| formula | space group | method | remark | enthalpy of formation [eV per atom] |
|---|---|---|---|---|
| Cs2SrSe2O8 | R-3m | AM05 | doubtful: it includes the strain energy of another functional's geometry | -1.34 |
| KRbH2I4 | I422, No. 97 | r²SCAN-L | - | -0.96 |
| LuSc5Ru4Al2 | I4/mmm | r2SCAN | - | -0.62 |
| Au6MgBa2Si | R-3m, No. 166 | SevenNet-0 (machine-learned potential) | - | -0.63 |
| AlLa2Mg | P4/mmm, No. 123 | LDA | doubtful: it includes the strain energy of another functional's geometry | -0.21 |
| ZnCdBeTe3 | P3m1, No. 156 | PET-MAD-S 1.6 (machine-learned potential) | - | -0.50 |
| SnGeSi6 | P-42m, No. 111 | PET-OMAD-S (machine-learned potential) | - | 0.07 |
| RhMoP | Pnma, No. 62 | SG4 | doubtful: it includes the strain energy of another functional's geometry | -0.73 |
| AgRhSr4 | C2/c, No. 15 | r2SCAN | - | -0.21 |
| SnY2N | P63/mmc, No. 194 | r²SCAN+SOC | doubtful: it includes the strain energy of another functional's geometry | -1.32 |
| BiIn3Sb2S6 | Cm, No. 8 | vdW-DF2 | - | -0.48 |
| V2K2HF3Cl4 | Fmmm, No. 69 | PBEsol | - | -1.88 |
| Hg3Ce | P63/mmc, No. 194 | r2SCAN | doubtful | -0.41 |
| Li3BrI2 | Imm2, No. 44 | r2SCAN | - | -1.61 |
| BaIrRhGa5 | C2/m | vdW-DF3-opt2 | doubtful: it includes the strain energy of another functional's geometry | -0.52 |
| NaFeP | P4/nmm | WC | doubtful: it includes the strain energy of another functional's geometry | -0.52 |
| Tl5Cl3Br2 | C2/m | r²SCAN+SOC | doubtful: it includes the strain energy of another functional's geometry | -1.02 |
| AgScTe2 | P-421m, No. 113 | PBEsol | - | -0.78 |
| CuAu8 | I4/mmm, No. 139 | MACE-MPA-0 (machine-learned potential) | - | 0.00 |
| GaPd2La | P63/mmc, No. 194 | OFR2 | doubtful: it includes the strain energy of another functional's geometry | -0.84 |
| MgRuRhSi | F-43m | r2SCAN | - | -0.63 |
| Ag3Au3Sn4Sb4 | P-1 | PBEsol | - | -0.05 |
| RuTaLiSi | F-43m, No. 216 | r2SCAN | - | -0.54 |
| MoW2Ta2S10 | Cm, No. 8 | PET-OMAD-S (machine-learned potential) | doubtful: it includes the strain energy of another functional's geometry | -1.01 |
| Sr2Mg2ZnAu3Ga4 | Cm | PBEsol | - | -0.54 |
| ScB4 | P4/mbm, No. 127 | PBEsol | - | -0.48 |
| SnAl2GaRhSc3Ge | Pm, No. 6 | LAK | doubtful: it includes the strain energy of another functional's geometry | -0.72 |
| HgZn2S3 | Cmc21, No. 36 | vdW-DF3-opt1 | doubtful: it includes the strain energy of another functional's geometry | -0.68 |
| Cu2TiF8 | P-3m1, No. 164 | PBEsol | doubtful | -2.23 |
| SnVS2Se2 | Pm, No. 6 | rVV10 | - | -0.54 |
| TaZrSi2C4 | P1, No. 1 | optPBE-vdW | doubtful: it includes the strain energy of another functional's geometry | -0.08 |
| In2CuAgNi2 | P3m1, No. 156 | LDA | - | 0.04 |